Simulation summary

At the DFT (r2SCAN) level, interstitial H in GdNi (space group Cmcm) shows a binding energy of one added H atom of 0.51 eV, a volume that one added H atom takes up of 2.2 Å³ and a change of the cell's net moment with one H atom added of -0.19 μB.
According to DFT (r2SCAN), H at an interstitial site in Y5Ni2In (space group I4/mcm, #140) has a binding energy of one added H atom of 1.17 eV, a volume that one added H atom takes up of -0.1 Å³ and a change of the cell's net moment with one H atom added of -0.50 μB.
At the DFT (r2SCAN) level, H at an interstitial site in Ni3Si5As (space group Imm2, #44) shows a binding energy of one added H atom of -1.16 eV, a volume that one added H atom takes up of 6.5 Å³ and a change of the cell's net moment with one H atom added of 0.00 μB.
According to DFT (r2SCAN), interstitial H in YNiTl (space group P-62m) has a binding energy of one added H atom of 0.87 eV, a volume that one added H atom takes up of 2.0 Å³ and a change of the cell's net moment with one H atom added of 0.00 μB.
According to DFT (r2SCAN), H at an interstitial site in SmLu2Pd2 (space group R-3, #148) (remark: 4f moments left out) has a binding energy of one added H atom of 1.14 eV, a volume that one added H atom takes up of 0.1 Å³ and a change of the cell's net moment with one H atom added of 0.00 μB.
At the DFT (r2SCAN) level, H at an interstitial site in LuPd2Si2 (space group I4/mmm, #139) shows a binding energy of one added H atom of -0.64 eV, a volume that one added H atom takes up of 3.0 Å³ and a change of the cell's net moment with one H atom added of 0.00 μB.
At the DFT (r2SCAN) level, H at an interstitial site in Lu2YPt (space group Pnma, #62) shows a binding energy of one added H atom of 0.97 eV, a volume that one added H atom takes up of 3.3 Å³ and a change of the cell's net moment with one H atom added of -0.83 μB.
According to DFT (r2SCAN), H at an interstitial site in ThRhSi3 (space group I4mm, #107) has a binding energy of one added H atom of -0.70 eV, a volume that one added H atom takes up of 3.9 Å³ and a change of the cell's net moment with one H atom added of 0.00 μB.